Computed values

6-atom Pd nanocluster on the clean (10-10) face of wurtzite-type ZnO, prior to any reaction with the substrate by DFT (PBEsol) (remark: the same calculation in r2SCAN+rVV10 missed its lab check) → energy of the heaped or upright form less the flat-lying form -0.33 eV
a 6-atom Ir cluster on bare monoclinic WO3(001), unreacted with the surface by r²SCAN+rVV10 (remark: this method missed its lab check) → energy of the heaped or upright form less the flat-lying form -2.11 eV
cluster of 5 Fe atoms on Rh(111), prior to any reaction with the substrate by DFT (PBEsol) (remark: the same calculation in r2SCAN+rVV10 missed its lab check; its magnetic state differs between methods) → energy of the heaped or upright form less the flat-lying form 0.89 eV
Fe_2 on single-layer MoSe$_{2}$, prior to any reaction with the substrate by DFT (PBEsol) (remark: the same calculation in r2SCAN+rVV10 missed its lab check; rests on an intact structure that is metastable against reacting with the surface; the flat form isn't level) → energy of the heaped or upright form less the flat-lying form 0.16 eV